DFT results

clean GaN(101̄0) surface, surface Ga atom (bonded to 3 N, and to Cl of the adsorbate; level with the adsorbate-free surface's top heavy atom) beside reacted AlCl3 (split into AlCl2 (on Ga and N) and Cl (on Ga)), θ = 1.01 nm⁻²; r2SCAN ΔSCF on r2SCAN+rVV10 geometries (remark: its lab check passed, but had no case like this; its calibration, in a metal, may not carry over; other products may be lower); BE(Ga 2p3/2) relative to E_vac of the surface prior to adsorption (single-line experimental calibration): 1122.14 eV
amorphous GeO2, reaction Ge-O + HBr → Ge-Br + H-O of one molecule with one Ge-O bond, at one 1.74 Å bond picked as typical, with the attacked Ge bonded to 4 O, and the leaving O to 2 Ge at an angle of 127° to the bond; r2SCAN+rVV10 (remark: a learned potential made the glass; rough, as the saddle's unstable mode wasn't resolved; the attacked bond doesn't fully break; a higher saddle may lie on the way); ZPE correction to the barrier measured from the separated reactants (free gas and empty glass): 0.15 eV
baddeleyite (O₂Zr), Nb–vacancy defect pair (Nb_Zr–V_O), charge 0, spin 1/2, on the O site with 4 Zr at a mean 2.21 Å, about C1 symmetry, nucleus: Zr with 7 O at 2.05 to 2.27 Å, 3.57 Å from the atom with the most spin; DD-PBE0 on HSE06 geometries (remark: hardly checked against measurements for such a metal; the isotropic part is numerically unsure by about 3 MHz; the isotropic part lacks core polarization); ⁹¹Zr Fermi contact term A_iso: -5.13 MHz
uncovered (111) face of iridium, band of the antisymmetric C-H stretch of CH3 bonded to N (the 3rd highest in wavenumber of 3 such; 2 modes per cell) at the reacting site after the step Ti(NMe2)4 → Ti(NMe2)3* + NMe2*, simulation cell of 1.0 nm²; rev-vdW-DF2 (remark: such values missed their lab check in r2SCAN+rVV10; the product may have lower forms); ω_harm (intensity-weighted mean): 2870 cm-1